Computed values

compound & symmetry & system & method & result \\
\hline
InO$_{5}$SrTa & C2/c & (10$\bar{2}$) surface, O-terminated, with O and SrInTaO beneath & DFT-r2SCAN & outer atoms move out from slab middle (O) 0.18 Å \\
Gd$_{3}$Zn$_{11}$ & Immm & (001) surface, Gd-terminated, with 2 Zn beneath & DFT-r2SCAN & outer atoms move out from slab middle (Gd) -0.11 Å \\
ZrCu5 & F-43m & (100) surface, ending in half a plane of Cu over 2 Cu & DFT-r2SCAN & outer atoms move out from slab middle (Cu) -0.42 Å \\
NbO$_{4}$V & C2/m & (010) surface, terminated by a half layer of NbO4V, with NbO4V beneath & r2SCAN+U & outer atoms move out from slab middle (V) 0.02 Å; outer atoms move out from slab middle (Nb) -0.08 Å \\
D019 Fe$_{3}$Ge & - & (10$\bar{1}$0) surface, FeGe-terminated, with 2 Fe beneath & DFT-r2SCAN & outer atoms move out from slab middle (Fe) -0.17 Å; outer atoms move out from slab middle (Ge) 0.03 Å \\
Ga$_{4}$Sr$_{3}$ & Immm & (013) surface, terminated by a half layer of Sr, with Ga beneath & DFT-r2SCAN & outer atoms move out from slab middle (Sr) -0.23 Å \\
AuPt$_{2}$Zn$_{4}$ & Cmmm & (110) surface, terminated by a half layer of Zn, with Zn and Pt beneath & DFT-r2SCAN & outer atoms move out from slab middle (Zn) -0.08 Å \\
F$_{4}$In$_{2}$Mg & C2/c & (010) surface, terminated by 2 F, with 2 In beneath & DFT-r2SCAN & outer atoms move out from slab middle (F) -0.04 Å \\